The etch step (*O)SiF3 + H(g) → *O• + SiHF3(g) (H• breaking the last Si-O back bond, from the Si side; once the site has reacted with 1 HF) on α-quartz SiO2(0001) with 9.7 F per nm² (1.44 nm² cell) was studied in r2SCAN+rVV10, where its zero-point correction to the activation barrier (from the adsorbed state) equals 0.10 eV, its zero-point correction to the transition-state energy (relative to the separated reactants) equals 0.13 eV, its zero-point correction to the adsorption energy before reaction equals 0.03 eV and its zero-point correction to the reaction energy (from the separated reactants to the separated products) equals 0.14 eV.

The reaction N-H* + N-AlMe(OiPr)* → (N)2Al(OiPr)* + CH4 (later ligand exchange; following N-H* + AlMe2(OiPr) → N-AlMe(OiPr)* + CH4; the grafted Al is bonded to one N and two NH2 of the surface) on β-Si3N4(0001) with 6.0 NH2 and 6.0 NH per nm² (1.50 nm² cell) was studied in r2SCAN+rVV10 (remark: other bonds change too), where its zero-point correction to the activation barrier equals -0.11 eV and its zero-point correction to the reaction energy (to the separated products) equals -0.06 eV.

Within r2SCAN+rVV10, the reaction SiH2Br2(g) → SiH2Br* + Br* (dissociative adsorption; SiH2Br goes to the Si rest atom and Br to the Si adatom) at an adatom and the nearest rest atom (bare Si and bare Si) on clean Si(111)-2×2 with adatoms (1.54 nm² cell) is found to have a zero-point correction to the activation barrier (from the adsorbed state) of -0.03 eV, a zero-point correction to the transition-state energy (relative to the separated reactants) of -0.02 eV, a zero-point correction to the adsorption energy before reaction of 0.01 eV and a zero-point correction to the reaction energy (from the separated reactants to the product) of 0.03 eV.

The etch step (*Ge)(*GeF)GeF2 + HF(g) → (*Ge)GeF3 + *GeHF (HF breaking the Ge-Ge chain bond; once the site has reacted with 1 F2) on Ge(110), with one F on each top Ge atom (1.36 nm² cell) was studied in r2SCAN+rVV10, where its zero-point correction to the activation barrier (from the adsorbed state) equals -0.08 eV, its zero-point correction to the transition-state energy (relative to the separated reactants) equals -0.01 eV, its zero-point correction to the adsorption energy before reaction equals 0.07 eV and its zero-point correction to the reaction energy (from the separated reactants to the product) equals 0.04 eV.